Computed values

compound; symmetry; system; method; remark; result
WMoS₃Se; P6̄m2; vanadium substituting for W (site 2 of 2), 1 in 6; PBEsol0; doubtful; "total spin moment ms of the cell 0.500 μ_B; largest on-site spin moment 0.457 μ_B"
BaTiAs₂O₈; P3̄; Cl substituting for O (4-fold site), 1 in 24; MN15-L; -; "total spin moment ms of the cell 1 μ_B; largest on-site spin moment 0.306 μ_B"
Rb₄AuBr₃; Cmmm; neutral Br vacancy (site 2 of 2), 32-atom cell; AM05; -; "total spin moment ms of the cell 1 μ_B; largest on-site spin moment 0.108 μ_B"
In₄GaN₅; R3m; neutral N vacancy (site 3 of 5), 30-atom cell; DFT (LDA); doubtful; "total spin moment ms of the cell 0.000 μ_B; largest on-site spin moment 0.000 μ_B"
La₃Mn₂Sb₃O₁₄; R3̄m; Bi substituting for Mn (8-fold site), 1 in 4; DFT (r2SCAN); doubtful: the moment doesn't fit the electron count, so bands are partly filled on this k-mesh; "total spin moment ms of the cell 14.91 μ_B; largest on-site spin moment 4.401 μ_B"
TiMo3Se4Te4; P3m1; neutral Mo vacancy (site 2 of 3), 36-atom cell; r²SCAN+rVV10; doubtful; "total spin moment ms of the cell 0.346 μ_B; largest on-site spin moment 0.053 μ_B"
β-NaFeO2-type MgSiN₂; -; Re substituting for Mg, 25% Re; DFT (LDA); doubtful; total spin moment ms of the cell 0.034 μ_B
Ba₄GeBr₄; C2/m; neutral Ge-on-Br antisite defect (5-fold site), 27-atom cell; DFT (r2SCAN); doubtful: the moment doesn't fit the electron count, so bands are partly filled on this k-mesh; "total spin moment ms of the cell 2 μ_B; largest on-site spin moment 0.952 μ_B"
Cd5ZnS4Se2; Pmm2; neutral Cd vacancy (next to 3 S and 1 Se), 24-atom cell; DFT (PBEsol); doubtful: the moment doesn't fit the electron count, so bands are partly filled on this k-mesh; "total spin moment ms of the cell 0.564 μ_B; largest on-site spin moment 0.111 μ_B"
HfWTi₂O₈; C222; neutral Ti vacancy, 36-atom cell; HISS; -; "total spin moment ms of the cell 2 μ_B; largest on-site spin moment 0.712 μ_B"
Ruddlesden-Popper Sr₃Fe₂O₇; -; H substituting for O (site 1 of 3), 1 in 28; hybrid DFT (HSE06); -; "total spin moment ms of the cell 33 μ_B; largest on-site spin moment 3.764 μ_B"
K2NiF4-type Ba₂SnO₄; -; Cd substituting for Sn, 1 in 5; DFT (LDA); -; "total spin moment ms of the cell 1.999 μ_B; largest on-site spin moment 0.244 μ_B"
Li3MnO4; Pmn21; F substituting for O (site 1 of 3), 6.25% F; r²SCAN+rVV10; -; "total spin moment ms of the cell 9 μ_B; largest on-site spin moment 2.421 μ_B"
Na2Al2SSe3; C2; Sn substituting for Al, 1 in 8; DFT (r2SCAN); -; "total spin moment ms of the cell 1 μ_B; largest on-site spin moment 0.190 μ_B"
GdBiO3; Cm; N substituting for O (site 4 of 4), 16.7% N; DFT (r2SCAN); -; "total spin moment ms of the cell 15 μ_B; largest on-site spin moment 6.910 μ_B"
Ag₂O₃; Fdd2; Pd substituting for Ag, 1 in 12; DFT (r2SCAN); -; "total spin moment ms of the cell 1 μ_B; largest on-site spin moment 0.482 μ_B"
Al₆As₅Sb; Pmm2; neutral Al-on-Sb antisite defect, 72-atom cell; r²SCAN+D3(BJ); doubtful: the moment doesn't fit the electron count, so bands are partly filled on this k-mesh; "total spin moment ms of the cell 1 μ_B; largest on-site spin moment 0.180 μ_B"
In4Al3P7; R3m; neutral Al vacancy (site 2 of 3), 42-atom cell; DFT (PBEsol); doubtful: the moment doesn't fit the electron count, so bands are partly filled on this k-mesh; "total spin moment ms of the cell 0.874 μ_B; largest on-site spin moment 0.053 μ_B"
Ba8AgAs5; I-4; neutral Ag-on-As antisite (site 2 of 2), 28-atom cell; DFT (PBEsol); doubtful: the moment doesn't fit the electron count, so bands are partly filled on this k-mesh; "total spin moment ms of the cell 1.768 μ_B; largest on-site spin moment 0.115 μ_B"
MgCu2O3; Pmmn; Ir substituting for Mg, 1 in 8; hybrid DFT (HSE06); doubtful; total spin moment ms of the cell 7 μ_B
Hf₃Te₂; I4/mmm; Mn substituting for Hf (10-fold site), 1 in 15; hybrid DFT (HSE06); doubtful: a missing or small moment may come from starting with too little spin, or none; "total spin moment ms of the cell 0.000 μ_B; largest on-site spin moment 0.000 μ_B"
Mg₄STe₃; Pmn2₁; Au substituting for Mg (site 3 of 3), 1 in 16; r²SCAN+D3(BJ)-ATM; -; "total spin moment ms of the cell 1 μ_B; largest on-site spin moment 0.238 μ_B"
SrPb₂O₂Cl₂; C2/m; neutral Sr vacancy, 28-atom cell; DFT (PBEsol); -; "total spin moment ms of the cell 2 μ_B; largest on-site spin moment 0.244 μ_B"
Rb₂LiInF₆; Fm3̄m; Ba substituting for Rb, 1 in 8; DFT (r2SCAN); doubtful; "total spin moment ms of the cell 0.407 μ_B; largest on-site spin moment 0.020 μ_B"
GeS₂; I4̄2d; Al substituting for Ge, 10% Al; DFT (PBEsol); doubtful: the moment doesn't fit the electron count, so bands are partly filled on this k-mesh; "total spin moment ms of the cell 0.706 μ_B; largest on-site spin moment 0.048 μ_B"
BiSb₃Se₄Te₂; -; Br substituting for Te (next to 1 Bi and 5 Sb) in a sheet, 1 in 4; PBEsol+D3(BJ); doubtful; "total spin moment ms of the cell 0.306 μ_B; largest on-site spin moment 0.018 μ_B"
fergusonite LaNbO4; C2/c; Y substituting for Nb, 1 in 4; optB86b-vdW; -; "total spin moment ms of the cell 1.999 μ_B; largest on-site spin moment 0.443 μ_B"
β-TeO₃; -; Lu substituting for Te, 25% Lu; TPSS; -; "total spin moment ms of the cell 3 μ_B; largest on-site spin moment 0.410 μ_B"
La₄Ni₃O₈; Fmmm; P substituting for O (site 1 of 3), 1 in 16; DFT (r2SCAN); doubtful: the cells may be in different spin or electronic states, so their differences needn't come from the stated change; total spin moment ms of the cell 4.823 μ_B
Al₇P₂AsSb₄; R3m; Ge substituting for Sb (site 1 of 4), 1 in 16; DFT (r2SCAN); doubtful: the moment doesn't fit the electron count, so bands are partly filled on this k-mesh; "total spin moment ms of the cell 0.555 μ_B; largest on-site spin moment 0.059 μ_B"
RbGaBr₆; P1; Te substituting for Br (site 3 of 6), 1 in 18; GAM; -; "total spin moment ms of the cell 1 μ_B; largest on-site spin moment 0.415 μ_B"
Ni2In3; P-3m1; V substituting for Ni, 1 in 12; DFT (r2SCAN); doubtful; total spin moment ms of the cell 2.944 μ_B